Simulation summary

Mg2Rh3In (Cmmm), neutral Mg-on-Rh antisite (next to 2 In and 6 Mg), 54-atom cell, from the pure elements by PET-MAD-S 1.6 (machine-learned potential) -> formation energy E_f 0.40 eV
trigonal NbSi₂ (No. 151), neutral Nb-site vacancy (V_Nb), Si-rich case, periodic cell with 27 atoms by r²SCAN+rVV10 (remark: doubtful: it includes the strain energy of another functional's geometry) -> formation energy E_f 2.66 eV
rhombohedral Pd₂Sn₄Sb (No. 166), neutral Sn-site vacancy (V_Sn) (4-fold site), 28-atom supercell, referenced to the pure elements by PET-OMat-S (machine-learned potential) -> formation energy E_f 0.53 eV
monoclinic ZnIn₅Te₈ (No. 5), neutral Te-site vacancy (V_Te) (site 2 of 4), 28-atom supercell, referenced to the pure elements by PET-OMat-S (machine-learned potential) -> formation energy E_f 1.01 eV
Zr₂TaS₆, neutral Ta antisite on the Zr site (Ta_Zr) in a sheet, 27-atom supercell, referenced to the pure elements by r²SCAN+SOC (remark: doubtful: it includes the strain energy of another functional's geometry) -> formation energy E_f 2.00 eV
AgTlVF6 (F-43m), neutral Tl vacancy, 36-atom cell, from the pure elements by optB88-vdW (remark: doubtful: it includes the strain energy of another functional's geometry) -> formation energy E_f 1.63 eV
orthorhombic Ti₇WCu₈ (No. 38), neutral Ti-site vacancy (V_Ti) (site 5 of 5), 32-atom supercell, referenced to the pure elements by OFR2 (remark: doubtful: it includes the strain energy of another functional's geometry) -> formation energy E_f 2.76 eV
orthorhombic SrZrCu₁₀ (No. 47), neutral interstitial H (Hᵢ), 24-atom supercell, referenced to the pure elements by r²SCAN+rVV10 -> formation energy E_f -0.29 eV
hexagonal Cd₃SSe₂ (No. 186), neutral Cd-site vacancy (V_Cd) (next to 3 S and 1 Se), 48-atom supercell, referenced to the pure elements by r²SCAN+D3(BJ)-ATM -> formation energy E_f 4.27 eV
CaPd2Zn2 (I4/mmm), neutral Zn vacancy (4-fold site), 30-atom cell, from the pure elements by PET-OMat-S (machine-learned potential) -> formation energy E_f 1.07 eV
SnSiGe2 (Pmm2), neutral Sn-on-Si antisite (site 3 of 3), 32-atom cell, from the pure elements by PBEsol -> formation energy E_f -0.11 eV
orthorhombic W₂Se₃Te (No. 25), neutral interstitial Se (Seᵢ), 24-atom supercell, referenced to the pure elements by MACE-MPA-0 (machine-learned potential) (remark: doubtful: it includes the strain energy of another functional's geometry) -> formation energy E_f 3.09 eV
BaAuIn3 (I4mm), neutral Au interstitial, 25-atom cell, from the pure elements by r²SCAN+SOC (remark: doubtful: it includes the strain energy of another functional's geometry) -> formation energy E_f 0.67 eV
orthorhombic Ti₄C₃O (No. 65), neutral C-site vacancy (V_C) (site 2 of 2), 32-atom supercell, referenced to the pure elements by HSE06 (remark: doubtful: it includes the strain energy of another functional's geometry) -> formation energy E_f 1.05 eV
Ga₆Te₄SeS, neutral S antisite on the Te site (S_Te) (site 4 of 4) in a sheet, 60-atom supercell, referenced to the pure elements by LDA (remark: doubtful: it includes the strain energy of another functional's geometry) -> formation energy E_f -0.70 eV
tetragonal ZrCrB (No. 129), neutral Zr-site vacancy (V_Zr), 24-atom supercell, referenced to the pure elements by LDA (remark: doubtful: it includes the strain energy of another functional's geometry) -> formation energy E_f 5.26 eV